Calculated properties

## the aqueous oxidation of the In-As bond of In(OH)2(H2O)-AsH2 (a cluster model of InAs) by Cl2, 3 further explicit waters, etchant at 1 mol/L, multistep oxidation
PBE0-D3(BJ)/SMD//B3LYP-D4 results
remark: this method missed its lab check; includes the metal's uptake of water; the metal may hold too few waters
complexation free energy at 25 °C (reactant complex minus separated reactants): -3.2 kJ mol⁻¹
Gibbs energy of the first transition state relative to the separated reactants (In-Cl forms, As-Cl forms and Cl-Cl breaks, 25 °C): 10.4 kJ/mol
Gibbs energy of the intermediate relative to the separated reactants (with the bond whole and a new group other than water on the metal after the oxidant has split, 25 °C): -250.2 kJ/mol
ΔG(TS2, In–As cleavage + 3 H transfers) vs. separated reactants at 25 °C: -239.8 kJ mol⁻¹
free energy of the product complex with respect to the isolated reactants at 25 °C: -304.7 kJ mol⁻¹

## oxidation of the Si-Si bond in the silicon cluster model Si(SiH₃)₂(OH)-SiH₃ by H₂O₂ in aqueous solution, 6 further explicit waters, etchant at 1 mol/L, multistep oxidation
ωB97M-V/SMD//B3LYP-D4 results
remark: this method missed its lab check
complexation free energy at 25 °C (reactant complex minus separated reactants): 19.9 kJ mol⁻¹
ΔG_TS1 vs. isolated reactants (Si–O bond making plus 2 H transfers, T = 25 °C): 81.0 kJ mol⁻¹
ΔGIM relative to the sum of the isolated reactants (adduct intermediate, T = 25 °C): 77.4 kJ mol⁻¹
G(TS2) − G(separated reactants) at 25 °C (TS2: Si–O formation, Si–Si and O–O cleavage, 2 H transfers): 87.7 kJ mol⁻¹
free energy of the product complex with respect to the isolated reactants at 25 °C: -499.4 kJ mol⁻¹